Calculated properties

At the DFT (PBEsol) level, O grain boundary diffusion along the Σ9 (114)[1-10] symmetric tilt boundary in fcc Au (remark: the same calculation in r2SCAN missed its lab check) shows an energy of O in the substitutional position above its ground-state configuration there of 0.30 eV and an energy of interstitial O above the most favourable O configuration there of 0.00 eV.